DFT results

| Crystal | Symmetry | Method | Optical dielectric constant (real part, 633 nm) | Imaginary part of the dielectric function at 633 nm |
|---|---|---|---|---|
| HfTi$_5$C$_3$ | C2/m | r²SCAN | 5.3 | 13 |
| YAu$_4$Bi | F$\bar{4}$3m | r²SCAN | 0.61 | 33 |
| Rb$_2$Sc$_2$Sb$_2$S | I4/mmm | r²SCAN+rVV10 | 8.4 | 6.4 |
| Mg$_5$Ga | Amm2 | r²SCAN | -35 | 16 |
| La$_2$PdSb$_2$ | P6$_3$mc | r²SCAN+rVV10 | 6.6 | 12 |
| Ti$_3$TaW | C2/m | r²SCAN | -0.90 | 19 |
| La$_2$Ni$_3$PdSn$_4$ | P$\bar{4}$m2 | r²SCAN | -1.4 | 15 |
| CaAu$_8$In$_3$ | R3m | r²SCAN | -9.9 | 16 |
| PtZnSn | F-43m | r²SCAN | -13 | 4.3 |
| LaPtAuSi$_2$ | P4/nmm | r²SCAN | 3.8 | 15 |
| Pd$_3$HgH | Pm$\bar{3}$m | r²SCAN | -4.9 | 20 |
| MgNbRh$_2$ | Fm$\bar{3}$m | r²SCAN | 8.2 | 14 |
| TmZnGa | P6$_3$/mmc | r²SCAN | -6.8 | 14 |
| V2MnCoIr2Ga2 | P-4m2 | r²SCAN | 10 | 18 |
| LaNi$_2$Ga | Pmma | r²SCAN | -2.6 | 16 |
| CsCoOsP$_2$ | I$\bar{4}$m2 | r²SCAN | 11 | 13 |
| Y$_2$SiAs | Cmcm | r²SCAN | 5.7 | 8.2 |
| eta-TiNi$_3$ | - | r²SCAN | 14 | 53 |
| ScMgPdCu | F$\bar{4}$3m | r²SCAN | -5.4 | 3.8 |
| BaRu$_4$B$_4$ | P4$_2$/n | r²SCAN | 6.3 | 22 |
| RhPdPtSb | P4/nmm | r²SCAN | -4.3 | 19 |
| half-Heusler TiFeSb | - | r²SCAN | 12 | 11 |
| YHf | P-6m2 | r²SCAN | 3.6 | 26 |
| Hf4In2CP | P-3m1 | r²SCAN | 2.0 | 20 |
| CuInGa$_2$ | Cmcm | r²SCAN | -38 | 24 |
| CeCo₃B₂ | P6/mmm | r²SCAN | 5.6 | 28 |
| Ag3Au8In2 | Cmmm | r²SCAN | -17 | 11 |
| LaCuAuIn | F$\bar{4}$3m | r²SCAN | -11 | 12 |
| Mg$_{14}$SiBi | P$\bar{6}$m2 | r²SCAN | -32 | 25 |
| Li$_5$Pd$_6$Sn | Cmmm | r²SCAN | -9.7 | 15 |
| Pd$_4$CuAu$_3$ | I4/mmm | r²SCAN | -8.4 | 16 |
| Ni$_4$Ga$_3$Si | R3 | r²SCAN | 4.0 | 27 |